Computed values

Ge dangling bond (backed by two Si and one Ge) with N in place of the Ge near the interface of SiO2 on relaxed Si0.5Ge0.5(001), Si₀.₅Ge₀.₅ side of interface 1, d = 0.9 Å by DFT (r2SCAN) (remark: one site in one model; shallow levels aren't counted) → charge state stable throughout the band gap of Si₀.₅Ge₀.₅ 0.00 e